First-principles data

r2SCAN+rVV10 run on MnCo3Fe2 (P4mm) finished: density of states within about 0.2 eV of the Fermi level = 0.632 states/eV per atom, spin polarisation near the Fermi level = -53.74 %, largest spin moment on one atom = 3.563 μB
DFT-PBEsol run on AlPdRhZr (I-4m2) finished: density of states within about 0.2 eV of the Fermi level = 0.382 states/eV per atom, mean Fermi velocity = 2.627 10⁵ m/s, shear modulus (Hill average) = 44.89 GPa, Young's modulus (Hill average) = 124.3 GPa, elastic constant C11 = 195.6 GPa, elastic constant C12 = 169.9 GPa